First-principles data

DFT-r2SCAN gives Er2Ir3Sn5 (space group Cmc21) a ρ of 11.98 g/cm3, a formation energy with respect to competing phases of -9 meV/atom and a density of states at the Fermi energy of 0.40 per eV per atom.
r2SCAN+rVV10 gives Sr2Ca2Sb2O (space group I4/mmm) a ρ of 4.46 g/cm3, a formation energy with respect to competing phases of -61 meV/atom and an E_coh of 4.32 eV per atom.
DFT-r2SCAN gives Ti8Rh7Al15 (space group Imm2) an enthalpy of formation of -0.8 eV per atom.
DFT-r2SCAN gives Ti3MnB4 (space group Pmmm) a modulus of elasticity in shear of 183 GPa and an elastic modulus of 430 GPa.